Calculated properties

With r²SCAN+rVV10, we obtain for LuCoScSbI2 (R3m, #160) a computed band gap Eg of 0.82 eV. Calculations on Rb11Na6MoBi5Cl (P31m, #157) with r²SCAN+rVV10 (remark: the magnetic order is undecided) yield a net magnetic moment μ of 0.21 μB per atom. Calculations on the (201) surface of SmNiSn (Pnma) (no spin) with r2SCAN meta-GGA yield a work function φ of 3.39 eV. With r2SCAN meta-GGA, we obtain for mercury(II) tellurite (P-1, #2) a formation enthalpy of -0.84 eV/atom. Experiment gives HgTeO3 (phase not stated) a formation enthalpy of -441.62 kJ/mol, or -0.91542 eV/atom. With r²SCAN+rVV10, we obtain for the Ag2MgCl4 (111) surface (Fd-3m, #227) a surface energy of 0.33 J/m^2. Calculations on NaB3CN2 (Cmcm, #63) with HSE06 hybrid DFT yield a computed direct band gap of 1.68 eV, a crystallographic density Dx of 2.01 g/cm³ and an energy above the convex hull of competing phases of -15 meV/atom. With r2SCAN meta-GGA, we obtain for Hf3Ni4Si4 (Immm, #71) a formation enthalpy of -0.87 eV/atom. With the study of doping limits (r²SCAN, against HSE06's band edges), we obtain for WZ gallium(III) arsenide an E_CBM − E_pin for n-type doping of -0.25 eV, a p-type Fermi level limit above Ev of -0.99 eV and a lower of the two doping limits, each measured into the gap from its band edge of -0.99 eV.